DFT results

TaPd (space group P4/nmm); WC; density of states N(E) averaged over approximately EF ± 0.2 eV: 0.577 states/eV per atom; average electron speed at the Fermi level: 4.680 10⁵ m/s
In2Pd4La, film, in (101) orientation,, about 9 Å thick (on the ordered crystal's own axes); r2SCAN; density of states N(E) averaged over approximately EF ± 0.2 eV: 0.438 states/eV per atom
orthorhombic Pd2B(010) slab (space group Pnnm), 5.1 Å film; r2SCAN (remark: doubtful); density of states N(E) averaged over approximately EF ± 0.2 eV: 0.465 states/eV per atom
NiSi, film, in (001) orientation,, about 11 Å thick; r2SCAN; density of states N(E) averaged over approximately EF ± 0.2 eV: 0.350 states/eV per atom
tetragonal WFr2OCl5 (space group I4mm); HSE06; density of states N(E) averaged over approximately EF ± 0.2 eV: 0.486 states/eV per atom
Pd2NbZr3, film, in (110) orientation,, about 10 Å thick ({110} on the underlying cubic axes), with Ni for the outermost Pd; HISS; density of states N(E) averaged over approximately EF ± 0.2 eV: 0.842 states/eV per atom
orthorhombic Zn4Ag(001) slab (space group Immm), 13.6 Å film; MGGAC; density of states N(E) averaged over approximately EF ± 0.2 eV: 0.286 states/eV per atom
monoclinic ReZrS4 (space group C2/m), 2D sheet, 2 layers; BEEF-vdW; density of states N(E) averaged over approximately EF ± 0.2 eV: 0.373 states/eV per atom
TaRh3 (space group P63/mmc), (0001) surface, 8.8 Å film; PBEsol; density of states N(E) averaged over approximately EF ± 0.2 eV: 1.194 states/eV per atom
hexagonal Al3RuTa2(10-10) slab (space group P63/mmc), 8.8 Å film; optB88-vdW; density of states N(E) averaged over approximately EF ± 0.2 eV: 0.634 states/eV per atom
tetragonal Cu3CoSc4 (space group P4/mmm); HISS; density of states N(E) averaged over approximately EF ± 0.2 eV: 0.455 states/eV per atom; spin polarisation of the electronic states near the Fermi level: 12.97 %; largest on-site spin moment: 1.601 μB
Nb2RuAl3, (10-10) film, about 13 Å thick (on the ordered crystal's own axes), with Ge for the outermost Al; HISS+SOC; density of states N(E) averaged over approximately EF ± 0.2 eV: 0.442 states/eV per atom